Q: What does HSE06 on r²SCAN+rVV10 geometries give for the tetragonal (P42/nmc) phase of HfO2 doped with Ba on 3.12% of cation sites, with 1.56% of the O sites vacant for charge compensation (clamped to the polar phase's (111) plane at +2% biaxial strain, in its own lowest orientation, one quasi-random Hf31BaO63 cell) (remark: not checked against measurements; the tetragonal cell is distorted, and is tetragonal only on average)?
A: The offset of the highest occupied level from that of the polar Pca2_1 film, aligned at the anions is 0.00 eV and the conduction-band offset relative to the polar Pca21 film (anion-aligned) is 0.28 eV.

Q: What does HSE06 on r²SCAN+rVV10 geometries give for gadolinium-doped Hf0.5Zr0.5O2 in the polar Pca2_1 phase, Gd on 6.25% of cation sites with compensating V_O on 1.56% of O sites (clamped to the polar phase's (001) plane at +1% biaxial strain, in its own lowest orientation, one quasi-random Hf15Zr15Gd2O63 cell) (remark: not checked against measurements; 4f levels left out)?
A: The offset of the highest occupied level from that of the polar Pca2_1 film, aligned at the anions is -0.01 eV and the conduction-band offset relative to the polar Pca21 film (anion-aligned) is 0.02 eV.

Task: estimate the HSE06 on r²SCAN+rVV10 geometries result for monoclinic HfO2, space group P21/c, with Ce substituted on 6.25% of the cation sublattice (clamped to the polar phase's (001) plane at -2% biaxial strain, in its own lowest orientation, one quasi-random Hf30Ce2O64 cell) (remark: not checked against measurements).
Answer: offset of the highest occupied level from that of the polar Pca2_1 film, aligned at the anions -0.09 eV and conduction-band offset relative to the polar Pca21 film (anion-aligned) 0.08 eV

Q: What does HSE06 on r²SCAN+rVV10 geometries give for the polar Pca2₁ phase of ZrO2 with 6.25 cat.% Ge (clamped to the polar phase's (111) plane at -2% biaxial strain, in its own lowest orientation, one quasi-random Zr30Ge2O64 cell) (remark: not checked against measurements)?
A: The offset of the highest occupied level from that of the polar Pca2_1 film, aligned at the anions is 0.00 eV and the conduction-band offset relative to the polar Pca21 film (anion-aligned) is 0.01 eV.

Q: What does HSE06 on r²SCAN+rVV10 geometries give for aluminum-doped ZrO2 in the polar Pca2_1 phase, Al on 6.25% of cation sites with compensating V_O on 1.56% of O sites (clamped to the polar phase's (001) plane at +1% biaxial strain, in its own lowest orientation, one quasi-random Zr30Al2O63 cell) (remark: not checked against measurements)?
A: The offset of the highest occupied level from that of the polar Pca2_1 film, aligned at the anions is -0.01 eV and the conduction-band offset relative to the polar Pca21 film (anion-aligned) is 0.02 eV.

Task: estimate the HSE06 on r²SCAN+rVV10 geometries result for antipolar orthorhombic Pbca Hf0.5Zr0.5O2 with a calcium cation fraction of 3.12% and a compensating oxygen-vacancy concentration of 1.56% of O sites (clamped to the polar phase's (001) plane at -3% biaxial strain, in its own lowest orientation, one quasi-random Zr16Hf15CaO63 cell) (remark: not checked against measurements).
Answer: offset of the highest occupied level from that of the polar Pca2_1 film, aligned at the anions -0.21 eV and conduction-band offset relative to the polar Pca21 film (anion-aligned) 0.08 eV

Task: estimate the HSE06 on r²SCAN+rVV10 geometries result for m-phase HfO2 with P21/c symmetry (clamped to the polar phase's (001) plane at +2% biaxial strain, in its own lowest orientation) (remark: not checked against measurements).
Answer: offset of the highest occupied level from that of the polar Pca2_1 film, aligned at the anions 0.10 eV and conduction-band offset relative to the polar Pca21 film (anion-aligned) -0.34 eV

Q: What does HSE06 on r²SCAN+rVV10 geometries give for the polar Pca2₁ phase of ZrO2 with 6.25 cat.% Ce (clamped to the polar phase's (001) plane at -1% biaxial strain, in its own lowest orientation, one quasi-random Zr30Ce2O64 cell) (remark: not checked against measurements)?
A: The offset of the highest occupied level from that of the polar Pca2_1 film, aligned at the anions is 0.00 eV and the conduction-band offset relative to the polar Pca21 film (anion-aligned) is 0.00 eV.

Task: estimate the HSE06 on r²SCAN+rVV10 geometries result for scandium-doped Hf0.5Zr0.5O2 in the polar Pca2_1 phase, Sc on 6.25% of cation sites with compensating V_O on 1.56% of O sites (clamped to the polar phase's (111) plane at 0% biaxial strain, in its own lowest orientation, one quasi-random Hf15Zr15Sc2O63 cell) (remark: not checked against measurements).
Answer: offset of the highest occupied level from that of the polar Pca2_1 film, aligned at the anions 0.00 eV and conduction-band offset relative to the polar Pca21 film (anion-aligned) 0.00 eV

Q: What does HSE06 on r²SCAN+rVV10 geometries give for the tetragonal (P42/nmc) phase of Hf0.5Zr0.5O2 doped with Y on 6.25% of cation sites, with 1.56% of the O sites vacant for charge compensation (clamped to the polar phase's (111) plane at 0% biaxial strain, in its own lowest orientation, one quasi-random Hf15Zr15Y2O63 cell) (remark: not checked against measurements)?
A: The offset of the highest occupied level from that of the polar Pca2_1 film, aligned at the anions is -0.13 eV and the conduction-band offset relative to the polar Pca21 film (anion-aligned) is 0.80 eV.

Task: estimate the HSE06 on r²SCAN+rVV10 geometries result for monoclinic (P21/c) Hf0.5Zr0.5O2 with Ge on 6.25% of the cation sites (clamped to the polar phase's (001) plane at 0% biaxial strain, in its own lowest orientation, one quasi-random Hf15Zr15Ge2O64 cell) (remark: not checked against measurements).
Answer: offset of the highest occupied level from that of the polar Pca2_1 film, aligned at the anions 0.10 eV and conduction-band offset relative to the polar Pca21 film (anion-aligned) -0.35 eV

Q: What does HSE06 on r²SCAN+rVV10 geometries give for the polar Pca2₁ phase of ZrO2 with 6.25 cat.% Ti (clamped to the polar phase's (001) plane at +2% biaxial strain, in its own lowest orientation, one quasi-random Zr30Ti2O64 cell) (remark: not checked against measurements)?
A: The offset of the highest occupied level from that of the polar Pca2_1 film, aligned at the anions is -0.01 eV and the conduction-band offset relative to the polar Pca21 film (anion-aligned) is 0.00 eV.

Q: What does HSE06 on r²SCAN+rVV10 geometries give for antipolar orthorhombic Pbca ZrO2 with a scandium cation fraction of 6.25% and a compensating oxygen-vacancy concentration of 1.56% of O sites (clamped to the polar phase's (111) plane at +3% biaxial strain, in its own lowest orientation, one quasi-random Zr30Sc2O63 cell) (remark: not checked against measurements; the polar phase is strongly distorted)?
A: The offset of the highest occupied level from that of the polar Pca2_1 film, aligned at the anions is -0.03 eV and the conduction-band offset relative to the polar Pca21 film (anion-aligned) is 0.08 eV.

Task: estimate the HSE06 on r²SCAN+rVV10 geometries result for polar orthorhombic (Pca21) ZrO2 with Ba on 3.12% of the cation sites and compensating vacancies on 1.56% of the O sites (clamped to the polar phase's (001) plane at 0% biaxial strain, in its own lowest orientation, one quasi-random Zr31BaO63 cell) (remark: not checked against measurements).
Answer: offset of the highest occupied level from that of the polar Pca2_1 film, aligned at the anions 0.00 eV and conduction-band offset relative to the polar Pca21 film (anion-aligned) 0.00 eV

Task: estimate the HSE06 on r²SCAN+rVV10 geometries result for polar orthorhombic (Pca21) Hf0.5Zr0.5O2 with La on 6.25% of the cation sites and compensating vacancies on 1.56% of the O sites (clamped to the polar phase's (001) plane at 0% biaxial strain, in its own lowest orientation, one quasi-random Hf15Zr15La2O63 cell) (remark: not checked against measurements).
Answer: offset of the highest occupied level from that of the polar Pca2_1 film, aligned at the anions 0.00 eV and conduction-band offset relative to the polar Pca21 film (anion-aligned) 0.00 eV

Task: estimate the HSE06 on r²SCAN+rVV10 geometries result for gallium-doped Hf0.5Zr0.5O2 in the polar Pca2_1 phase, Ga on 6.25% of cation sites with compensating V_O on 1.56% of O sites (clamped to the polar phase's (001) plane at 0% biaxial strain, in its own lowest orientation, one quasi-random Hf15Zr15Ga2O63 cell) (remark: not checked against measurements).
Answer: offset of the highest occupied level from that of the polar Pca2_1 film, aligned at the anions 0.00 eV and conduction-band offset relative to the polar Pca21 film (anion-aligned) 0.00 eV

Q: What does HSE06 on r²SCAN+rVV10 geometries give for antipolar orthorhombic (Pbca) Hf0.5Zr0.5O2 with Ce on 6.25% of the cation sites (clamped to the polar phase's (111) plane at -1% biaxial strain, in its own lowest orientation, one quasi-random Hf15Zr15Ce2O64 cell) (remark: not checked against measurements)?
A: The offset of the highest occupied level from that of the polar Pca2_1 film, aligned at the anions is -0.13 eV and the conduction-band offset relative to the polar Pca21 film (anion-aligned) is 0.04 eV.

Q: What does HSE06 on r²SCAN+rVV10 geometries give for the tetragonal (P42/nmc) phase of ZrO2 doped with Y on 6.25% of cation sites, with 1.56% of the O sites vacant for charge compensation (clamped to the polar phase's (111) plane at -3% biaxial strain, in its own lowest orientation, one quasi-random Zr30Y2O63 cell) (remark: not checked against measurements; the tetragonal cell is distorted, and is tetragonal only on average)?
A: The offset of the highest occupied level from that of the polar Pca2_1 film, aligned at the anions is -0.14 eV and the conduction-band offset relative to the polar Pca21 film (anion-aligned) is 0.74 eV.

Task: estimate the HSE06 on r²SCAN+rVV10 geometries result for vacancy-compensated Mg-doped ZrO2 (monoclinic, P21/c) with 3.12% Mg on cation sites and 1.56% vacancies on O sites (clamped to the polar phase's (111) plane at -1% biaxial strain, in its own lowest orientation, one quasi-random Zr31MgO63 cell) (remark: not checked against measurements; the monoclinic phase is strongly distorted).
Answer: offset of the highest occupied level from that of the polar Pca2_1 film, aligned at the anions -0.13 eV and conduction-band offset relative to the polar Pca21 film (anion-aligned) 0.14 eV

Task: estimate the HSE06 on r²SCAN+rVV10 geometries result for the polar Pca2₁ phase of HfO2 with 6.25 cat.% Ti (clamped to the polar phase's (111) plane at -1% biaxial strain, in its own lowest orientation, one quasi-random Hf30Ti2O64 cell) (remark: not checked against measurements).
Answer: offset of the highest occupied level from that of the polar Pca2_1 film, aligned at the anions 0.00 eV and conduction-band offset relative to the polar Pca21 film (anion-aligned) 0.00 eV

Q: What does HSE06 on r²SCAN+rVV10 geometries give for tetragonal (P42/nmc) Hf0.5Zr0.5O2 (clamped to the polar phase's (001) plane at +1% biaxial strain, in its own lowest orientation, one quasi-random Hf16Zr16O64 cell) (remark: not checked against measurements)?
A: The offset of the highest occupied level from that of the polar Pca2_1 film, aligned at the anions is -0.16 eV and the conduction-band offset relative to the polar Pca21 film (anion-aligned) is 0.12 eV.

Task: estimate the HSE06 on r²SCAN+rVV10 geometries result for magnesium-doped Hf0.5Zr0.5O2 in the polar Pca2_1 phase, Mg on 3.12% of cation sites with compensating V_O on 1.56% of O sites (clamped to the polar phase's (001) plane at +2% biaxial strain, in its own lowest orientation, one quasi-random Zr16Hf15MgO63 cell) (remark: not checked against measurements).
Answer: offset of the highest occupied level from that of the polar Pca2_1 film, aligned at the anions -0.02 eV and conduction-band offset relative to the polar Pca21 film (anion-aligned) 0.05 eV

Q: What does HSE06 on r²SCAN+rVV10 geometries give for monoclinic (P21/c) ZrO2 (clamped to the polar phase's (111) plane at -3% biaxial strain, in its own lowest orientation) (remark: not checked against measurements)?
A: The offset of the highest occupied level from that of the polar Pca2_1 film, aligned at the anions is -0.06 eV and the conduction-band offset relative to the polar Pca21 film (anion-aligned) is -0.11 eV.

Task: estimate the HSE06 on r²SCAN+rVV10 geometries result for gadolinium-doped ZrO2 in the polar Pca2_1 phase, Gd on 6.25% of cation sites with compensating V_O on 1.56% of O sites (clamped to the polar phase's (111) plane at -1% biaxial strain, in its own lowest orientation, one quasi-random Zr30Gd2O63 cell) (remark: not checked against measurements; 4f levels left out).
Answer: offset of the highest occupied level from that of the polar Pca2_1 film, aligned at the anions 0.00 eV and conduction-band offset relative to the polar Pca21 film (anion-aligned) 0.00 eV

Task: estimate the HSE06 on r²SCAN+rVV10 geometries result for the tetragonal (P42/nmc) phase of ZrO2 doped with Ca on 3.12% of cation sites, with 1.56% of the O sites vacant for charge compensation (clamped to the polar phase's (111) plane at -1% biaxial strain, in its own lowest orientation, one quasi-random Zr31CaO63 cell) (remark: not checked against measurements).
Answer: offset of the highest occupied level from that of the polar Pca2_1 film, aligned at the anions -0.09 eV and conduction-band offset relative to the polar Pca21 film (anion-aligned) 0.43 eV

Task: estimate the HSE06 on r²SCAN+rVV10 geometries result for monoclinic HfO2, space group P21/c, with Si substituted on 6.25% of the cation sublattice (clamped to the polar phase's (001) plane at +1% biaxial strain, in its own lowest orientation, one quasi-random Hf30Si2O64 cell) (remark: not checked against measurements; the polar phase is strongly distorted).
Answer: offset of the highest occupied level from that of the polar Pca2_1 film, aligned at the anions 0.02 eV and conduction-band offset relative to the polar Pca21 film (anion-aligned) -0.13 eV

Q: What does HSE06 on r²SCAN+rVV10 geometries give for calcium-doped HfO2 in the polar Pca2_1 phase, Ca on 3.12% of cation sites with compensating V_O on 1.56% of O sites (clamped to the polar phase's (111) plane at 0% biaxial strain, in its own lowest orientation, one quasi-random Hf31CaO63 cell) (remark: not checked against measurements)?
A: The offset of the highest occupied level from that of the polar Pca2_1 film, aligned at the anions is 0.00 eV and the conduction-band offset relative to the polar Pca21 film (anion-aligned) is 0.00 eV.

Q: What does HSE06 on r²SCAN+rVV10 geometries give for antipolar orthorhombic (Pbca) Hf0.5Zr0.5O2 with Al on 6.25% of the cation sites and compensating vacancies on 1.56% of the O sites (clamped to the polar phase's (111) plane at 0% biaxial strain, in its own lowest orientation, one quasi-random Hf15Zr15Al2O63 cell) (remark: not checked against measurements)?
A: The offset of the highest occupied level from that of the polar Pca2_1 film, aligned at the anions is 0.01 eV and the conduction-band offset relative to the polar Pca21 film (anion-aligned) is 0.17 eV.

Q: What does HSE06 on r²SCAN+rVV10 geometries give for the tetragonal (P42/nmc) phase of HfO2 doped with Mg on 3.12% of cation sites, with 1.56% of the O sites vacant for charge compensation (clamped to the polar phase's (111) plane at -3% biaxial strain, in its own lowest orientation, one quasi-random Hf31MgO63 cell) (remark: not checked against measurements; the tetragonal cell is distorted, and is tetragonal only on average)?
A: The offset of the highest occupied level from that of the polar Pca2_1 film, aligned at the anions is -0.08 eV and the conduction-band offset relative to the polar Pca21 film (anion-aligned) is -0.11 eV.

Task: estimate the HSE06 on r²SCAN+rVV10 geometries result for tetragonal (P42/nmc) ZrO2 with Si on 6.25% of the cation sites (clamped to the polar phase's (111) plane at -2% biaxial strain, in its own lowest orientation, one quasi-random Zr30Si2O64 cell) (remark: not checked against measurements; the polar phase is strongly distorted).
Answer: offset of the highest occupied level from that of the polar Pca2_1 film, aligned at the anions -0.14 eV and conduction-band offset relative to the polar Pca21 film (anion-aligned) 0.06 eV

Task: estimate the HSE06 on r²SCAN+rVV10 geometries result for monoclinic (P21/c) Hf0.5Zr0.5O2 with uncompensated vacancies on 1.56% of the O sites (clamped to the polar phase's (001) plane at -2% biaxial strain, in its own lowest orientation, one quasi-random Hf16Zr16O63 cell) (remark: not checked against measurements).
Answer: offset of the highest occupied level from that of the polar Pca2_1 film, aligned at the anions -0.01 eV and conduction-band offset relative to the polar Pca21 film (anion-aligned) -0.10 eV